Computed values

r²SCAN+rVV10 predicts that Ca3AsBr3(310) (Pm-3m, cubic) (top layer CaAs (out of CaAsBr), then a half-occupied layer of Ca2Br2, CaAs (out of CaAsBr) and Ca2Br2, from the bulk band edges) has an E_vac − E_VBM of 4.7 eV. HSE06 gives BaMg2Ti2O7(010) (Imm2, orthorhombic) (top layer a half-occupied layer of BaO, then TiO2, from the bulk band edges) an E_vac − E_VBM of 5.3 eV. HSE06 predicts that Ca3MgTe4(201) (Cmmm, orthorhombic) (top layer Te, then Ca3MgTe2, from the bulk band edges) has an E_vac − E_VBM of 4.9 eV. HSE06 gives RbPbIO6(0001) (P6_322, hexagonal) (top layer a half-occupied layer of Rb, then 3 O, from the bulk band edges) an E_vac − E_VBM of 6.2 eV. r²SCAN+rVV10 predicts that Bi2S3(100) (C2/m, monoclinic) (top layer S, then S and Bi, from the bulk band edges) has an E_vac − E_VBM of 5.9 eV. r2SCAN gives MgZnSnF6(10-11) (P312, trigonal) (top layer F, then F and Mg, from the bulk band edges) an E_vac − E_VBM of 6.9 eV. HSE06 predicts that AgCd2GaS4(110) (I-42m, tetragonal) (top layer AgGaS2, then S, from the bulk band edges) has an E_vac − E_VBM of 6.6 eV. r2SCAN gives skutterudite IrP3(110) (Im-3, cubic) (top layer P, then 2 P, from the bulk band edges) an E_vac − E_VBM of 4.4 eV. HSE06 predicts that RbH2PO3(010) (P2_1/c, monoclinic) (top layer a half-occupied layer of H, then O (out of H2O), RbO, P, O, 2 H (out of H2O), O, a half-occupied layer of H and RbO, from the bulk band edges) has an E_vac − E_VBM of 7.2 eV. r2SCAN gives Sr2GdRuO6(10-1) (P2_1/c, monoclinic) (top layer O, then O and O, from the bulk band edges) an E_vac − E_VBM of 5.2 eV. HSE06 gives C16H26Cu2N4O12(001) (P-1, triclinic) (top layer H (out of H2O), then CN and CH3, from the bulk band edges) an E_vac − E_VBM of 7.1 eV. r²SCAN+rVV10 predicts that Cd3ZnTe4(001) (I-42m, tetragonal) (top layer a half-occupied layer of Cd, then 2 Te, from the bulk band edges) has an E_vac − E_VBM of 5.2 eV. HSE06 gives KY2CuS4(001) (Cmcm, orthorhombic) (top layer KCuS, then S, from the bulk band edges) an E_vac − E_VBM of 5.0 eV. HSE06 gives MgCrO4(001) (C2/m, monoclinic) (top layer O, then Cr, from the bulk band edges) an E_vac − E_VBM of 9.0 eV. r2SCAN predicts that tetragonal CaTiO3(001) (I4/mcm, tetragonal) (top layer TiO2, then CaO, from the bulk band edges) has an E_vac − E_VBM of 6.6 eV. r2SCAN gives the (100) surface of Al2Ge2O7 (P21/c) (ending in O over Al, from the bulk band edges) an E_vac − E_VBM of 9.0 eV. r2SCAN gives K3ZnH5(100) (I4/mcm, tetragonal) (top layer K, then 2 H, from the bulk band edges) an E_vac − E_VBM of 3.9 eV. HSE06 gives Sr3CaO4(221) (Cmmm, orthorhombic) (top layer SrCaO2, then Sr2O2, from the bulk band edges) an E_vac − E_VBM of 4.7 eV. HSE06 gives TlPrTe2(0001) (R-3m, rhombohedral) (top layer a half-occupied layer of Tl, then Te, from the bulk band edges) (remark: 4f levels left out) an E_vac − E_VBM of 3.7 eV. r²SCAN+rVV10 gives NH4In(HPO3)2(10-10) (P6_3mc, hexagonal) (top layer O, then HP (out of NH2InP), 2 O, 2 H, NHIn (out of NH2InP), O, 2 O, H and H2P2, from the bulk band edges) an E_vac − E_VBM of 8.7 eV. HSE06 predicts that ZnGaON(110) (Pca2_1, orthorhombic) (top layer ZnO, then GaN, from the bulk band edges) has an E_vac − E_VBM of 6.6 eV. HSE06 gives the (10-14) surface of RbYO2 (R-3m) (ending in O over RbY, from the bulk band edges) an E_vac − E_VBM of 4.6 eV. HSE06 gives Sr2CrN3(001) (P-1, triclinic) (top layer N, then Sr, from the bulk band edges) an E_vac − E_VBM of 3.9 eV. HSE06 gives Bi3AlO6(130) (Cmc2_1, orthorhombic) (top layer O, then Bi, from the bulk band edges) an E_vac − E_VBM of 6.0 eV.